DFT results

We ran DFT-r2SCAN on MnZn4Cd2 (space group I4/mmm) (remark: not the ground state) and found that its volume is 17.5 Å³ per atom.
We ran PET-OMat-S (machine-learned potential) on rhombohedral PdPtSi4 (space group R-3m, no. 166) and found that its volume is 16.4 Å³ per atom.